Calculated properties

MnP-type MoAs by r²SCAN → calculated density 8.72 g/cm^3, E_hull (compound itself excluded from the hull) 44 meV per atom, cohesive energy 4.52 eV atom⁻¹, density of states at the Fermi level 0.51 per eV per atom
Al13Ti7 (space group P4/mmm, #123) by r²SCAN → calculated density 3.62 g/cm^3, E_hull (compound itself excluded from the hull) 63 meV per atom, cohesive energy 4.38 eV atom⁻¹, density of states at the Fermi level 0.48 per eV per atom
Co24Mn23Lu (space group I4/mmm, #139) by r²SCAN → calculated density 8.45 g/cm^3, E_hull (compound itself excluded from the hull) 92 meV per atom, cohesive energy 4.10 eV atom⁻¹, density of states at the Fermi level 0.74 per eV per atom
Sc2K3H9 (space group P63/m, #176) by r²SCAN → calculated density 1.11 g/cm^3, E_hull (compound itself excluded from the hull) 164 meV per atom, cohesive energy 2.56 eV atom⁻¹
Ti5Ni2Cd2 (space group I4/mmm) by r²SCAN → calculated density 6.63 g/cm^3, cohesive energy 4.07 eV atom⁻¹, density of states at the Fermi level 0.625 per eV per atom
ZnSiSb2 (space group I-42d, #122) by r²SCAN → calculated density 5.09 g/cm^3, E_hull (compound itself excluded from the hull) 47 meV per atom, cohesive energy 2.82 eV atom⁻¹
Co2TeO6 (space group P-31m, #162) by r2SCAN+U → calculated density 6.78 g/cm^3, E_hull (compound itself excluded from the hull) 65 meV per atom
Zn2P2Se6 (space group C2/m, #12) by vdW-DF3-opt2 → calculated density 4.84 g/cm^3, E_hull (compound itself excluded from the hull) 17 meV per atom
Cu2SrLi2N2 (space group P4/mbm, #127) by r²SCAN → calculated density 4.44 g/cm^3, E_hull (compound itself excluded from the hull) 27 meV per atom, cohesive energy 3.61 eV atom⁻¹
PtCu6O8 (space group Immm, #71) by r²SCAN → calculated density 6.85 g/cm^3, E_hull (compound itself excluded from the hull) 40 meV per atom, cohesive energy 4.15 eV atom⁻¹, density of states at the Fermi level 0.32 per eV per atom
ZnAg3 (space group P63/mmc, #194) by r²SCAN → calculated density 9.81 g/cm^3, cohesive energy 2.53 eV atom⁻¹, density of states at the Fermi level 0.239 per eV per atom
MoTeSe (space group P321, #150) by rev-vdW-DF2 → calculated density 6.99 g/cm^3, E_hull (compound itself excluded from the hull) 44 meV per atom
Ga3Ni2 (space group P-4c2, #116) by r²SCAN → calculated density 7.84 g/cm^3, E_hull (compound itself excluded from the hull) 207 meV per atom, cohesive energy 3.78 eV atom⁻¹, density of states at the Fermi level 0.43 per eV per atom
MnP-type VS, non-spin-polarized by r²SCAN → calculated density 5.10 g/cm^3, cohesive energy 4.85 eV atom⁻¹, density of states at the Fermi level 0.896 per eV per atom; vs expt.: VS (phase not stated): density 4.89 g/cm³ (specific gravity)
Co2ZrSi2 (space group P4/nmm, #129) by r²SCAN → calculated density 6.63 g/cm^3, E_hull (compound itself excluded from the hull) 53 meV per atom, cohesive energy 5.59 eV atom⁻¹, density of states at the Fermi level 0.52 per eV per atom
CsMg5H11 (space group P21) by r2SCAN+rVV10 → calculated density 2.12 g/cm^3, E_hull (compound itself excluded from the hull) 38 meV per atom, cohesive energy 2.36 eV atom⁻¹